First-principles data

Calculations on Hf₂ZrSnSe₈ (P3m1, No. 156) (sheared by +1.2% between the [112̄0] and [0001] axes) with HSE06+D3(BJ) yield a calculated minimum direct energy gap of 1.715 eV.
With HSE06+D3(BJ), we obtain for Sn₄TiS₄Se₆ (P3m1, No. 156) (+0.75% (0001) biaxial strain) a calculated minimum direct energy gap of 1.068 eV, a strain energy Es of 1.230 meV atom⁻¹ and an average in-plane stress (tensile positive) of 1.128 GPa.
Calculations on CaZn₇O₈ (P3m1, No. 156) (+2.25% (101̄0) biaxial strain) with PBE0 yield a calculated minimum direct energy gap of 3.373 eV.
Calculations on ordered In₀.₅Al₀.₅P₀.₅As₀.₅ (P4̄m2, No. 115) with DSH yield a calculated minimum direct energy gap of 2.072 eV.